B absorbed interstitially below the stepped Ru(10-15) surface, 1.0 B atoms/nm², most stable site 2.15 to 4.3 Å deep | r²SCAN+rVV10 on rescaled rev-vdW-DF2 geometries (remark: the same calculation in rev-vdW-DF2 missed its lab check on pure metals) | absorption energy (B taken from gaseous BH3 minus 3/2 H2, negative if exothermic) -0.05 eV | energy relative to B on the surface 1.90 eV